Computed values

Crystal & Space group & Case & Theory & Remark & Result \\
\hline
ZnCd₂CuO₄ & Amm2 & - & GGA-PBEsol & doubtful & electronic DOS in a window of about ±0.2 eV centered on the Fermi energy 0.108 states/eV per atom; spin polarization P close to the Fermi level 16.26 % \\
Al₂CuAg₂ & R3m & - & GGA-PBE & - & electronic DOS in a window of about ±0.2 eV centered on the Fermi energy 0.228 states/eV per atom \\
NiCoFe₂B₂ & Fmm2 & - & DFT-LDA & - & electronic DOS in a window of about ±0.2 eV centered on the Fermi energy 1.108 states/eV per atom; spin polarization P close to the Fermi level -31.05 %; maximum local spin moment 1.274 μ_B \\
Ni₃CoSi₄ & Pm & - & PW91 & - & electronic DOS in a window of about ±0.2 eV centered on the Fermi energy 0.292 states/eV per atom \\
VZrSiGe & Pmm2 & using the ZrTiSiGe cell parameters & GGA-PBE & - & electronic DOS in a window of about ±0.2 eV centered on the Fermi energy 0.626 states/eV per atom \\
Ti3V2N5 & Immm & -0.5% uniaxial strain along [100] & r²SCAN & - & electronic DOS in a window of about ±0.2 eV centered on the Fermi energy 0.631 states/eV per atom; energy difference ΔE with respect to the unstrained lattice 0.365 meV/atom; uniaxial stress (+ tensile, − compressive) -2.270 GPa \\
WCuSr₂O₆ & I4/m & -1.5% [100] uniaxial strain & GGA-PBE & doubtful & electronic DOS in a window of about ±0.2 eV centered on the Fermi energy 0.099 states/eV per atom; spin polarization P close to the Fermi level 18.34 % \\
LaNi2 & Fd-3m & on the lattice of HfNi2 & GGA-PBEsol & - & electronic DOS in a window of about ±0.2 eV centered on the Fermi energy 0.606 states/eV per atom; maximum local spin moment 0.000 μ_B \\
MoHfCSi & R3m & - & GGA-PBEsol & - & electronic DOS in a window of about ±0.2 eV centered on the Fermi energy 0.442 states/eV per atom; average Fermi velocity 3.596 10⁵ m/s \\
In₂SSeTe & - & two-dimensional crystal & WC & - & electronic DOS in a window of about ±0.2 eV centered on the Fermi energy 0.238 states/eV per atom \\
CoRu & Pm-3m & - & DFT-LDA & - & electronic DOS in a window of about ±0.2 eV centered on the Fermi energy 1.899 states/eV per atom; average Fermi velocity 2.905 10⁵ m/s; spin polarization P close to the Fermi level -53.53 %; maximum local spin moment 1.270 μ_B \\
IrTiO₄ & Cmmm & +1.5% [001] uniaxial strain & DFT-LDA & - & electronic DOS in a window of about ±0.2 eV centered on the Fermi energy 0.354 states/eV per atom; energy difference ΔE with respect to the unstrained lattice 3.047 meV/atom; uniaxial stress (+ tensile, − compressive) 6.379 GPa \\